With r2SCAN, we obtain for Lu3CuO6 (P-1, #2) a static dielectric constant κ of 16.3.
With r2SCAN, we obtain for ZnSb2O6 (P42/mnm, #136) a static dielectric constant κ of 11.7.
Calculations on MgCoCr4O8 (F-43m, #216) with r2SCAN+U and HSE06 yield a static dielectric constant κ of 9.1.
With r2SCAN, we obtain for BaLaAlO4 (P212121, #19) a static dielectric constant κ of 19.5.
Calculations on BaBi(SeO3)2Cl (Cmc21, #36) with r2SCAN yield a static dielectric constant κ of 21.8.
With r2SCAN and r2SCAN+rVV10, we obtain for ScInSe3 (Cmc21, #36) a static dielectric constant κ of 18.5.
With r2SCAN, we obtain for MgTiN2 (Pnma, #62) a static dielectric constant κ of 80.0.
Calculations on KSmP2S6 (P21, #4) with r2SCAN yield a static dielectric constant κ of 8.2.